Formula	Case	Functional	Remark	ΔE from the separately adsorbed products to the top of the proposed path [eV]	top of the proposed energy profile, with the gas-phase reactant as the zero of energy [eV]
H₂* → 2 H* over diene-covered Ru(101̄5) at a dmbd density of 1.8 nm⁻²	1.69 nm² cell, dmbd: 2,3-dimethylbutadiene	rev-vdW-DF2	this method missed its lab check on clean surfaces' barriers; no saddle was found on the path	0.76	-0.55